Formula & Case & Method & Remark & Result \\
\hline
gas-phase reaction Ru(EtCp)(dmpd) + C6H5OH → Ru(OC6H5)(dmpd) + EtCpH & second reactant: a molecular model of a phenolic hydroxyl; surface modeled: an oxidised carbon mask, or a resist; EtCpH: 1-ethylcyclopentadiene, dmpd: 2,4-dimethylpentadienyl & transition-state theory with Eckart tunneling on PBE0-D3(BJ)//ωB97X-D3(BJ) & not checked against measurements & log10 rate constant (cm3 molecule-1 s-1, 100 °C, high-P limit) -36.6; log10 rate constant (cm3 molecule-1 s-1, 200 °C, high-P limit) -32.3; log10 rate constant (cm3 molecule-1 s-1, 300 °C, high-P limit) -29.5; log10 rate constant (cm3 molecule-1 s-1, 400 °C, high-P limit) -27.6 \\
amorphous In-Ga-Zn oxide (In:Ga:Zn = 4:2:3) & O atom (bonded to 1 In, 1 Ga and 1 Zn at 1.84 to 2.10 Å), defect-free, quenched sample 1 & DFT-r2SCAN & such values missed their lab check; a learned potential made the glass & ¹⁷O quadrupolar coupling constant C_Q 5.57 MHz; EFG tensor asymmetry 0.51 \\
amorphous In-Ga-Zn-O (In:Ga:Zn = 1:3:6) & O atom (bonded to 1 Ga and 2 Zn; 2.81 Å from the defect) at an O vacancy (charge +2; the missing O was bonded to 2 Ga and 1 Zn; nearest metals Ga at 1.8 Å, Zn at 2.0 Å, Ga at 2.7 Å, Zn at 3.0 Å and Zn at 3.5 Å) & HSE06 on r2SCAN geometries & such values missed their lab check; a learned potential made the glass; includes a lasting rearrangement of the glass; the sign means little, as η is near 1 & ¹⁷O quadrupolar coupling constant C_Q 3.87 MHz \\
clean NiAl(110) & C atom (in CH3Cl2Si; bonded to 3 H and Si) of reacted SiMeCl3 (split into CH3Cl2Si (on Ni) and Cl (on Al and Ni)), adsorbed at an areal density of 1.08/nm² & r2SCAN on r2SCAN+rVV10 geometries & other products may be lower & ground-state Bader charge of C -0.77 e; Bader charge on core-ionised C, counting the hole's positive charge -1.41 e; Bader electron gain ΔN of the adsorbate in response to core ionization (overestimates the transferred charge) 0.63 \\